Computed values

Pt2PdSi4 (R-3m) was studied in HSE12s, where its density of states within about 0.4 eV of the Fermi energy equals 0.254 states/eV per atom.
A film, in (100) orientation, of WAgCu (thickness ≈ 11 Å, Ni substituted for the outermost Ag) was studied in hybrid DFT (HSE06), where its theoretical bandgap equals 0.00 eV.
InAl4PAs4 (Cm) was studied in PET-OMAD-S+D3(BJ) (machine-learned potential), where its formation energy equals -0.33 eV per atom.
Within BEEF-vdW, the (100) surface of Zn5S4Te (I-4) (thickness t = 17.4 Å) (remark: doubtful: it includes the strain energy of another functional's geometry) is found to have a surface energy σ of 0.83 J/m2.
SrGaTaO5 (C2/c) was studied in DFT (PBEsol), where its bulk elastic modulus equals 112 GPa.
Within DFT (PBEsol), the (110) surface of La2CoPtGe4 (Amm2) (6.1 Å film) is found to have a mean nearest-neighbor separation of 2.515 angstrom, a film thickness measured between the outermost atomic centers of 5.162 angstrom and a shortest interatomic distance of 2.250 angstrom.
Within hybrid DFT (HSE06), Br_Te (site 2 of 7) in HfPd3Te7Se (P3m1) (1 of 21 replaced) is found to have a density of states within about 0.4 eV of the Fermi energy of 0.319 states/eV per atom.
Within PET-OMat-S (machine-learned potential), VBiO3 (Pnma) is found to have a volume per atom of 12.5 Å³ per atom.
The (010) surface of La3Pt2Ge4 (C2/m) (thickness t = 4.3 Å) was studied in DFT (PBEsol), where its work function φ equals 3.96 eV.
Within DFT (r2SCAN), Ga_Al (site 2 of 3) in InAl3N2P2 (P3m1) (1 of 12 replaced) is found to have a lattice constant a of 3.524 angstrom, a unit-cell parameter c of 12.05 angstrom, a ⟨d⟩ from the doped site to its 3 NNs of 2.181 angstrom and a relative variation of the volume per atom of 0.438 %.
Within hybrid DFT (HSE06), Co_i^{×} in YbCoIn5 (P4/mmm) (calculated in a cell of 28 atoms) (remark: doubtful) is found to have a density of states within about 0.4 eV of the Fermi energy of 0.329 states/eV per atom and a total spin moment per cell of 6.287 Bohr magnetons.
The (010) surface of CaSn2Te3 (Immm) (thickness t = 9.4 Å) was studied in r2SCAN+SOC, where its theoretical bandgap equals 0.64 eV.
The (100) surface of In2AlAs2Sb (I-4m2) (thickness t = 4.3 Å) was studied in hybrid DFT (HSE06), where its CBM depth below vacuum equals 3.49 eV.
Within hybrid DFT (HSE06), Ra2MgMoO6 (Fm-3m) is found to have a theoretical largest gap near EF of 3.478 eV and a theoretical gap between the highest occupied and lowest unoccupied levels of 3.478 eV.
Within hybrid DFT (HSE06), Mg2PbSnS4 (P2/m) is found to have a lattice constant a of 6.760 angstrom, a b of 3.904 angstrom and a unit-cell parameter c of 6.910 angstrom.
V_Co^{×} (11-fold site) in Co2PtCu4Al3 (P3m1) (calculated in a cell of 30 atoms) was studied in r2SCAN+rVV10, where its density of states within about 0.4 eV of the Fermi energy equals 0.459 states/eV per atom, its DOS spin polarization near EF equals -23.55 %, its total spin moment per cell equals 8.509 Bohr magnetons and its maximum atom-resolved spin moment equals 1.854 Bohr magnetons.
The (001) surface of Cr3Co (Cmcm) (8.0 Å film) was studied in PBEsol+DMFT, where its maximum long-time d-shell magnetic moment in the paramagnetic phase equals 1.627 Bohr magnetons, its largest instantaneous d-shell magnetic moment equals 2.675 Bohr magnetons and its mass enhancement m*/m equals 2.189.
Cl_B in YB (R-3m) (1 of 14 replaced) was studied in SCAN+rVV10, where its density of states within about 0.4 eV of the Fermi energy equals 0.597 states/eV per atom.
Within PET-OMat-S (machine-learned potential), FePt3Cu2 (Cmmm) is found to have a lowest zone-centre optic mode frequency (negative when imaginary) of 74.58 cm⁻¹.
Ba8SrCa3N4Bi4 (I4/mmm) was studied in hybrid DFT (HSE06) (remark: doubtful: it includes the strain energy of another functional's geometry), where its mixing enthalpy with respect to P4/mmm Ba2SrNBi and P4/mmm Ba2CaNBi equals 0.453 meV atom⁻¹.
A film, in (100) orientation, of CoZnSn (~10 Å thick, indexed on the ordered crystal's axes, outermost Co replaced by Mn) was studied in DFT (LDA), where its magnetic moment per atom equals 0.44 Bohr magnetons per atom.
The (100) surface of Na2ZnSiSe4 (I-4) (thickness t = 16.6 Å) was studied in vdW-DF3-opt1, where its VBM depth below vacuum equals 5.88 eV.
Ba2CaTaO6 (C2/m) was studied in DFT (r2SCAN), where its formation energy equals -3.09 eV per atom.
Within evGW0@r2SCAN, PtS2 (R-3m) is found to have a theoretical min. direct gap of 1.910 eV.